Calculated properties

Task: estimate the ωB97M-V/SMD//B3LYP-D4 with 12 explicit outer waters and a learned potential's vibrations result for the aqueous conversion of [La(C3H2O4)(OH)(H2O)6] (square antiprismatic, singlet, ligand bound by 1 carboxyl O) to [La(C3H2O4)(OH)(H2O)3] (octahedral, singlet, ligand bound by 2 carboxyl O) (balanced by liquid water; ligand, in any protonation state: malonate) (remark: not checked against measurements; unsure by about 10 kJ/mol).
Answer: standard Gibbs free energy change at 25 °C 23.0 kJ mol⁻¹